Calculated properties

Within r2SCAN+rVV10, a neutral As atom on Si's site in clean (001) surface of silicon with 2×1 periodicity (2.36 nm² cell) is found to have an average As-host bond distance d_avg (surface atomic layer) of 2.43 Å, a mean As–host bond distance with As in the 2nd atomic layer of 2.43 Å, a mean length of the As atom's bonds to the host (in the third atomic layer (between the dimer rows)) of 2.45 Å, a mean length of the As atom's bonds to the host (in the third atomic layer (under a dimer row)) of 2.41 Å, a mean length of the As atom's bonds to the host (in the fourth atomic layer (between the dimer rows)) of 2.45 Å and a mean length of the As atom's bonds to the host (in the fourth atomic layer (under a dimer row)) of 2.41 Å.